Computed values

compound, symmetry, system, theory, remark, result
Sc2TiO5, Cmcm, "(010) surface, 10.2 Å film", HSE06, -, surface energy γ 1.18 J/m²
Ga2ZnMg5, "P63/mmc, #194", "Ca_Mg defect (4-fold site), on 1 of 30 sublattice sites", r2SCAN, -, substitution energy -0.31 eV
CsMnF4, P4/n, "neutral Mn vacancy, 24-atom cell", r2SCAN, -, total magnetic moment per cell 11 Bohr magnetons; largest atomic spin magnetic moment 3.333 Bohr magnetons
Sn3Pt7, "C2/m, #12", "(100) surface plane, 15.2 Å thin film", HSE06, -, DOS within ~0.2 eV of E_F 0.239 states/eV per atom
Ga4ZnIr, "I4/mcm, #140", "Zn_Ga^{×} defect, supercell of 24 atoms", r²SCAN+SOC, -, DOS within ~0.4 eV of E_F 0.404 states/eV per atom
Ga6PdBa, "P4/mmm, #123", "Li_Pd defect, on 1 of 4 sublattice sites", PET-OMAD-S (machine-learned potential), -, substitution energy 1.33 eV
Pd2ScY, "Fm-3m, #225", "(110) surface plane, 9.5 Å thin film", r2SCAN, -, DOS within ~0.2 eV of E_F 0.664 states/eV per atom
NiPtCoFe, "I-4m2, #119", -, HSE06, "doubtful: the cells may be in different spin or electronic states, so their differences needn't come from the stated change", DOS within ~0.2 eV of E_F 0.314 states/eV per atom; DOS spin polarization near E_F -38.46 %
In4RhIr3, "I4/mmm, #139", "N_i^{×} defect, supercell of 32 atoms", r2SCAN, -, maximum host-atom displacement 0.273 Å
Pb3O4, Pbam, "Na substituting for Pb (site 1 of 2), 1 in 12", MACE-MPA-0 (machine-learned potential), doubtful: it relaxed to a cell whose proportions differ from the given one's by over 8%, substitution energy 1.66 eV
Al3Cu2Pd, "P4/mmm, #123", -, r2SCAN, -, DOS within ~0.4 eV of E_F 0.208 states/eV per atom
CuAgY, "I4mm, #107", -, PBEsol, -, ΔE_f -0.22 eV/atom
PtTa4, "I4/m, #87", "(100) surface plane, 7.1 Å thin film", r²SCAN+D3(BJ)+SOC, -, surface energy γ 3.10 J/m²
RuSbP, "Pmn21, #31", -, PBEsol, -, compression modulus 161 GPa
Ge8S3SeTe4, "P1, #1", "Al_Ge defect (site 2 of 8), on 1 of 16 sublattice sites", PBEsol, -, calculated energy separation between the highest filled and lowest empty states 0.000 eV
rock-salt InAs, "Fm-3m, #225", "P_As defect, on 1 of 16 sublattice sites", r2SCAN, -, substitution energy 0.13 eV
Ag3ScCa2, "P4/mmm, #123", "Cd_Ag defect (14-fold site), on 1 of 12 sublattice sites", r²SCAN+D3(BJ)-ATM, -, substitution energy -0.05 eV
NbZr2CN2, "I4/mmm, #139", "V_Zr^{×} defect, 30-atom supercell, referenced to the pure elements", MACE-MPA-0 (machine-learned potential), -, defect formation enthalpy ΔH_f 3.67 eV
CuCa2O3, "Immm, #71", "Se_Cu defect, on 1 of 5 sublattice sites", HSE06, -, DOS within ~0.4 eV of E_F 0.064 states/eV per atom
PtRh2, "I4/mmm, #139", -, mBEEF, -, DOS within ~0.2 eV of E_F 1.409 states/eV per atom; ⟨v_F⟩ 4.578 10⁵ m/s
CoAgCl3, "Cmc21, #36", "2D slab, N = 2 layers", HISS, not the ground state, calculated E_gap 4.39 eV
Sn2IrEu, "Cmcm, #63", "(001) surface plane, 15.0 Å thin film", HSE06, -, WF 4.01 eV
In6NPAs4, "C2, #5", "Fe_In defect (site 3 of 3), on 1 of 24 sublattice sites", r2SCAN, -, substitution energy 1.13 eV
Sc2NiCu6, C2/m, "(100) surface, 10.9 Å film", HSE06, doubtful: it includes the strain energy of another functional's geometry, surface energy γ 1.69 J/m²
Ag8TiZr, "C2/m, #12", -, HSE06, -, calculated E_gap 0.00 eV
ZnNi4U, "F-43m, #216", "Cu_Ni defect, on 1 of 16 sublattice sites", PBEsol, -, substitution energy 0.57 eV
AlB2-type Zn2Sc, -, -, PBEsol, -, atomic volume 16.7 Å³/atom
GaCoRuZr, "F-43m, #216", "(110) surface plane, 10.8 Å thin film", r2SCAN, -, average nearest-neighbor distance 2.586 Å; extent of the slab's atomic coordinates along the surface normal 8.827 Å; shortest interatomic distance d_min 2.471 Å
La2In, Pnma, "(001) surface, 4.9 Å film", HSE06, doubtful: it includes the strain energy of another functional's geometry, surface energy γ 0.92 J/m²
Co2Ta, "Fd-3m, #227", "As_Co defect, on 1 of 16 sublattice sites", PBEsol, -, a 6.663 Å; mean distance between the dopant and its 6 nearest neighbours 2.362 Å; atomic volume change ΔΩ/Ω_0 0.878 %
Ag2Pt3Ti, "P2/m, #10", -, rVV10, -, DOS within ~0.4 eV of E_F 0.462 states/eV per atom
SrTeO3, "P21/c, #14", "Ga_Te defect, on 1 of 8 sublattice sites", r2SCAN, -, total magnetic moment per cell 1 Bohr magnetons; largest atomic spin magnetic moment 0.222 Bohr magnetons